Simulation summary

Within r2SCAN meta-GGA, the (11-20) facet of La2PdCuGe2 (lanthanum palladium copper germanide) (P-6m2) (film 6.4 angstroms in thickness) is found to have a density of electronic states g(E) within roughly 0.2 eV on either side of the Fermi level of 0.751 states/eV per atom.

Within r2SCAN meta-GGA, the (110) facet of intermetallic FePd2Au (P4/mmm) (film 5.9 angstroms in thickness) is found to have a density of electronic states g(E) within roughly 0.2 eV on either side of the Fermi level of 0.498 states/eV per atom, a spin polarization near EF of -43.92 % and a largest atomic spin magnetic moment of 3.574 μB.

Within HSE06 hybrid DFT, the (001) surface of Si3C (Cmcm) (6.6 Å film) is found to have a density of electronic states g(E) within roughly 0.2 eV on either side of the Fermi level of 0.408 states/eV per atom.

The (101) facet of intermetallic Ba5Sr4Mg (P4/mmm) (film 12.9 angstroms in thickness) was studied in r2SCAN+SOC (remark: doubtful), where its density of electronic states g(E) within roughly 0.2 eV on either side of the Fermi level equals 1.594 states/eV per atom.